Computed values

- orthorhombic PdNiGeSi in Pmn2_1, ε_biax = +0.5% in the (100) plane: DFT (PBE) longest distance from Pd to its first shell of neighbours 2.842 Å, strain normal to the (100) plane -0.829 %
- tetragonal LiAg2Al2 in P4/nmm: PET-OMAD-S (machine-learned potential) elastic constant C11 35.59 GPa, elastic constant C12 77.71 GPa, elastic constant C13 64.75 GPa, elastic constant C33 112.8 GPa, elastic constant C44 12.83 GPa
- rhombohedral BaFe2ZrO6 in R3: CHGNet 0.3.0 (machine-learned potential) (remark: without LO-TO splitting) highest zone-center phonon 637 cm⁻¹
- CdS in P63mc, on the lattice of CdSe: DFT (PBE) computed smallest direct gap 0.748 eV; vs observed: unstrained CdS (P63mc): band gap 2.4 eV (295 K)